Simulation summary

At the r²SCAN+rVV10 level, Fm-3m MgSe(100) on P4mm BaTiO3(100) shows a work of separation (WoS) of 0.993 J/m2, a minimum atom–atom distance between film and substrate of 2.30 Å and an interface dipole potential of 0.225 eV. According to r²SCAN+rVV10, I4/mmm In(110) on Pm-3n W(100), lattice match 2 has a work of separation (WoS) of 2.94 J/m2, a minimum atom–atom distance between film and substrate of 2.79 Å and a contact potential difference Φ(In) − Φ(W) of -0.488 eV. At the r²SCAN+rVV10 level, Fm-3m LaH2(110) on P63/mmc Hf(0001), fit 4 shows a work of separation (WoS) of 1.89 J/m2, a minimum atom–atom distance between film and substrate of 2.07 Å and a contact potential difference Φ(LaH2) − Φ(Hf) of -2.95 eV. According to r²SCAN+rVV10, F-43m InSb(110) on F-43m YNiBi(110), fit 2 has a work of separation (WoS) of 1.33 J/m2, a minimum atom–atom distance between film and substrate of 2.54 Å and an interface dipole potential of 0.540 eV.